{"compound": "Si0.5Ge0.5(100)-(2×1), with one H on each dimer atom", "system": "reaction Si-H* + Si2H6 → Si-SiH2(SiH3)* + H2, 1.22 nm² cell", "method": "r2SCAN+rVV10", "remark": "one random arrangement of the alloy; other bonds change too", "length of the new Si-Si bond in the product [Å]": 2.35}
{"compound": "GaN in the wurtzite structure", "system": "unstrained", "method": "LDA", "lattice parameter a [Å]": 3.153, "lattice constant c [Å]": 5.141}
{"compound": "aqueous [SrF(OH)(H2O)6]", "system": "distorted dodecahedral, singlet", "method": "B3LYP-D4/C-PCM with no outer waters", "internuclear distance between the most positively charged H and the O bonded to it [Å]": 0.970, "zero-point energy correction [kJ/mol]": 403.0, "co-ordination number of the strontium centre": 8}
{"compound": "PtS2 monolayer on a polar single-layer α-In2Se3 substrate", "system": "PtS2 (2×2) rotated 30° on the four-coordinate face of the polar monolayer (√3×√3), the latter strained to match and polarized toward the interface", "method": "r2SCAN+rVV10", "remark": "not checked against measurements", "conduction band offset of PtS2 relative to the polar layer [eV]": -0.344, "conduction band edge Ec of PtS2 with respect to the vacuum level beneath the polar layer [eV]": -5.883}
{"compound": "Ir(111)-(2×2)-O (θ = 1/4, fcc sites)", "system": "F atom (in a molecule with no bond to the surface; bonded to Cl; F-Cl 1.69 Å) of intact adsorbed ClF3, θ = 0.98 nm⁻²", "method": "PBEsol ΔSCF on r2SCAN+rVV10 geometries", "remark": "not checked against measurements; partly dissociated, with a bond stretched by over 18%; at best metastable, as a reacted form is lower; a charge-transfer final state, so the main line may lie higher", "F 1s binding energy shift relative to F bonded to Cl in gas-phase ClF3 (1.61 Å from its heavy neighbor), with the adsorbate-free surface's work function added [eV]": -5.72}
{"compound": "ZrO2:Al (Pca2₁, 6.25% cation-site substitution, 1.56% of O sites vacant for charge balance)", "system": "uniform cation-plane-crossing switching path through Pbcm (oxygen crosses), (111) film, ε_biax = -1%, one quasirandom Zr30Al2O63 cell", "method": "r2SCAN+rVV10", "remark": "this method missed its lab check; the polar phase is strongly distorted; real films switch at far lower fields", "intrinsic coercive field from the maximum slope of the switching path, forward [MV/cm]": 15.8, "intrinsic coercive field for backward switching, from the steepest slope of the energy path [MV/cm]": 12.5}
{"compound": "sapphire (Al2O3)", "system": "aluminum self-interstitial, charge -2, spin 1/2, about C3 symmetry, nucleus: O with 3 Al at 1.75 to 1.80 Å, 2.96 Å from the atom with the most spin, mean of 3 alike", "method": "DD-PBE0 on HSE06 geometries", "remark": "the state is in doubt; the sign means little, as η is near 1", "e²qQ/h for ¹⁷O [MHz]": -3.54}
{"compound": "decomposition of surface-bound SiI2N(CH3)2 to surface-bound N(CH3)2 and SiI2 on silicon-terminated tetragonal WSi2(112)", "method": "RPBE//rev-vdW-DF2", "forward barrier Ea,fwd, referenced to the adsorbed reactant [eV]": 0.09}
{"compound": "amorphous WO3 with 4.1 OH per nm² (a model of tungsten's native oxide)", "system": "reaction [C4H12NSi]H* + Hf(NMe2)4 → [C4H12NSi]Hf(NMe2)3* + HNMe2 (Hf(NMe2)4 = tetrakis(dimethylamido)hafnium) at a full inhibitor layer of bis(dimethylamino)dimethylsilane (bound by SiMe2(NMe2)2 + 2 H* → SiC4H13N* + C2H7N; 2.0 per nm²), less one molecule per cell,, 1.46 nm² cell", "method": "optB88-vdW//r2SCAN+rVV10", "remark": "not checked against measurements; one patch of a glass that a learned potential made", "ΔETS (vs. separated reactants) [eV]": -0.33, "barrier height measured from the adsorbed state [eV]": 0.88, "reaction energy to the adsorbed products, relative to the separated reactants [eV]": -1.07, "overall energy change of reaction from isolated reactants to isolated products [eV]": -0.30}
{"compound": "A-type La2O3", "system": "oxygen vacancy defect, on O bonded to 6 La at 2.73 Å on average, magnetization 0 μB per cell at charge 0 and 1 μB per cell at charge -1", "method": "HSE06", "remark": "one charge is never the lowest (negative U); the host itself traps this carrier about as well", "(0/-) charge transition level above the VBM [eV]": 5.05, "(0/-) charge transition level below the CBM [eV]": 0.19}
{"compound": "hydrogenated amorphous silicon-carbon alloy (a-SiC:H) with 42 at.% H (model composition Si40C44H60)", "system": "reaction Si-C + HF → Si-F + H-C of one molecule with one Si-C bond, lowest among the bonds of this kind examined", "method": "r2SCAN on r2SCAN+rVV10 geometries", "remark": "the same calculation in r2SCAN+rVV10 missed its lab check on reaction energies; the glass is a bond-switching model", "reaction energy ΔE referenced to the isolated molecule and the bare glass, negative if favorable [eV]": -2.03}
{"compound": "a shorted capacitor of polar (Pca21) HfO2 (111) between Si-ended NiSi2(111) electrodes", "system": "6 cation planes thick, fluorite-type NiSi2 strained to fit the film, abrupt single-domain model, polarization counted from cubic fluorite, at the interface that the polarization points away from", "method": "r2SCAN+rVV10", "remark": "not checked against measurements; the electrode is strained by up to 6.5%; the film reconstructed here", "interfacial O–Si contact density (O in the film, Si in the electrode) [per nm²]": 6.7, "smallest interatomic separation between film-side O and electrode-side Si [Å]": 1.69, "⟨d⟩ of O(film)–Si(electrode) contacts [Å]": 1.74, "interfacial Hf–Si contact density (Hf in the film, Si in the electrode) [per nm²]": 22.3, "smallest interatomic separation between film-side Hf and electrode-side Si [Å]": 3.09, "⟨d⟩ of Hf(film)–Si(electrode) contacts [Å]": 3.28}
{"compound": "antiparallel bilayer of PtS2 on H-MoTe2 in AbA CbA stacking", "system": "site order bottom to top, uppercase = anion, coherently strained layers", "method": "HSE06-D3(BJ) on r2SCAN+rVV10 geometries", "remark": "not checked against measurements; sensitive to the layer spacing, which this method didn't relax", "energy difference ΔE with respect to the AbA BaC stacking order [meV per unit cell]": 3.76}
{"compound": "amorphous Ga-Zn oxide (Ga:Zn = 1:2)", "system": "O atom (bonded to 1 Ga and 3 Zn; 3.16 Å from the defect) at interstitial H (charge -1; as H on metal; nearest metals Zn at 1.6 Å, Zn at 1.8 Å, Zn at 2.8 Å, Zn at 3.2 Å and Ga at 3.3 Å)", "method": "HSE06 on r2SCAN geometries", "remark": "such values missed their lab check; a learned potential made the glass; usually not the lowest form at this charge; includes a lasting rearrangement of the glass", "¹⁷O NMR quadrupolar coupling parameter C_Q [MHz]": 1.73}
{"compound": "otherwise H-covered GaN(0001), with one Si atom in the nearest like top site that isn't bonded to the site", "system": "reaction NH2* + H* → NH3(g) (recombinative desorption) at two neighbouring top atoms (Ga-NH2 and Ga-H), H on three top atoms in four, 1.05 nm² cell", "method": "r2SCAN+rVV10", "remark": "this method missed its lab check on barriers; a higher saddle may lie on the way; the surface rearranged as it relaxed", "activation energy barrier (Ea) [eV]": 1.81, "Eb,rev referenced to the adsorbed products [eV]": 0.45, "energetic span δE, max(Ej − Ei) with state j after state i, desorption included [eV]": 2.81}
{"compound": "amorphous In-Ga mixed oxide with a molar In-to-Ga ratio of 3:1", "system": "O atom (bonded to 3 In and 1 Ga; 2.92 Å from the defect) at an O vacancy (charge 0; the missing O was bonded to 3 In and 1 Ga; nearest metals Ga at 1.5 Å, In at 1.8 Å, In at 2.4 Å, In at 3.3 Å and Ga at 3.3 Å)", "method": "r2SCAN", "remark": "such values missed their lab check; a learned potential made the glass", "¹⁷O NMR quadrupolar coupling parameter C_Q [MHz]": 3.25, "EFG tensor asymmetry": 0.07}